{"compound": "free-standing monolayer 1H-MoS2 with a 21.8°, Mo-Mo-bonded 5-7 tilt boundary and one adsorbed V atom", "method": "rev-vdW-DF2 on r2SCAN+rVV10 geometries", "remark": "not checked against measurements; leaving the opening costs more", "penetration barrier through the sheet from the landing site [eV]": 0.38}
{"compound": "single magnesium adatom on a suspended hexagonal SiO2 bilayer without defects", "method": "HSE06+rVV10 on r2SCAN+rVV10 geometries", "remark": "not checked against measurements", "penetration barrier through the sheet from the landing site [eV]": 1.33}
{"compound": "one sulfur atom on suspended defect-free monolayer 1H-WS2", "method": "rev-vdW-DF2 on r2SCAN+rVV10 geometries", "remark": "r2SCAN+rVV10 missed the one such barrier measured; bonds of the sheet break open; the guest pulls one of the sheet's atoms from its place; the atom probably desorbs more easily than it passes; changing places with one of the sheet's atoms may be far easier; changing places with one of the sheet's atoms is probably far easier; partly strain, at r2SCAN+rVV10's lattice constant", "penetration barrier through the sheet from the landing site [eV]": 5.66}
{"compound": "single-atom Pb on a suspended graphene monolayer with a 21.8° misorientation tilt grain boundary built from pentagons and heptagons", "method": "RPBE on r2SCAN+rVV10 geometries", "remark": "not checked against measurements; assumes that the spin changes freely", "penetration barrier through the sheet from the landing site [eV]": 9.14}
{"compound": "Pd/1T-ZrS2 monolayer with one upper-face S monovacancy (one Pd atom, no substrate)", "method": "r2SCAN+rVV10", "remark": "not checked against measurements", "Eb(top→bottom) through the sheet, referenced to the landing site [eV]": 2.09, "permeation barrier through the sheet from the lower side, relative to the adsorption site where the atom lands [eV]": 1.37}
{"compound": "one Ru atom on free-standing monolayer 1H-MoS2 with one S vacancy in the upper face", "method": "r2SCAN+rVV10", "remark": "not checked against measurements; assumes that the spin changes freely", "Eb(top→bottom) through the sheet, referenced to the landing site [eV]": 4.20, "permeation barrier through the sheet from the lower side, relative to the adsorption site where the atom lands [eV]": 2.25}
{"compound": "Sb adatom on free-standing 1H-WS2 monolayer with a W monovacancy", "method": "r2SCAN+rVV10", "remark": "not checked against measurements; a trap on the path costs more to leave; assumes that the spin changes freely; leaving the opening costs more", "penetration barrier through the sheet from the landing site [eV]": 1.50}
{"compound": "lone gallium atom on a free-standing one-layer 1T-PtS2 membrane with two S vacancies, one in each face and as near each other as possible", "method": "RPBE on r2SCAN+rVV10 geometries", "remark": "not checked against measurements; the empty opening is metastable; a trap on the path costs more to leave; leaving the opening costs more", "penetration barrier through the sheet from the landing site [eV]": 1.21}
{"compound": "isolated Ta atom on defective free-standing ML 1H-MoSe2 (one V_Se, upper Se sublayer)", "method": "r2SCAN+rVV10", "remark": "not checked against measurements; the path crosses beside the opening; from below, a trap on the path costs more to leave; assumes that the spin changes freely", "Eb(top→bottom) through the sheet, referenced to the landing site [eV]": 4.16, "permeation barrier through the sheet from the lower side, relative to the adsorption site where the atom lands [eV]": 0.03}
{"compound": "single Co adatom on a free-standing pristine 1H-WS2 monolayer", "method": "RPBE on r2SCAN+rVV10 geometries", "remark": "not checked against measurements", "penetration barrier through the sheet from the landing site [eV]": 3.36}
{"compound": "single Ir atom on freestanding monolayer h-BN with a tetravacancy (one B and its three nearest neighbours missing)", "method": "r2SCAN+rVV10", "remark": "not checked against measurements; leaving the opening costs more", "penetration barrier through the sheet from the landing site [eV]": 0.01}
{"compound": "one Na atom on free-standing monolayer graphene with a single C vacancy at 2% biaxial stretching", "method": "r2SCAN+rVV10", "remark": "not checked against measurements; the saddle is unconfirmed; assumes that the spin changes freely", "penetration barrier through the sheet from the landing site [eV]": 4.95}
{"compound": "one Mn atom on free-standing monolayer h-BN with a single B vacancy whose 3 rim atoms are replaced by O", "method": "RPBE on r2SCAN+rVV10 geometries", "remark": "not checked against measurements; assumes that the spin changes freely", "penetration barrier through the sheet from the landing site [eV]": 2.22}
{"compound": "one W atom on free-standing graphene with a 21.8° tilt boundary of pentagons and heptagons", "method": "HSE06+rVV10 on r2SCAN+rVV10 geometries", "remark": "not checked against measurements; assumes that the spin changes freely", "penetration barrier through the sheet from the landing site [eV]": 3.38}
{"compound": "single Fe atom on unsupported graphene with a six-carbon hole (one ring) functionalized with H, one per rim atom on all 6 rim atoms", "method": "HSE06+rVV10 on r2SCAN+rVV10 geometries", "remark": "not checked against measurements; a lower path may be missing", "penetration barrier through the sheet from the landing site [eV]": 1.41}
{"compound": "one Pt atom on free-standing monolayer 1H-NbS2 with one S vacancy in the upper face", "method": "rev-vdW-DF2", "remark": "not checked against measurements; from below, a trap on the path costs more to leave", "Eb(top→bottom) through the sheet, referenced to the landing site [eV]": 2.26, "permeation barrier through the sheet from the lower side, relative to the adsorption site where the atom lands [eV]": 0.99}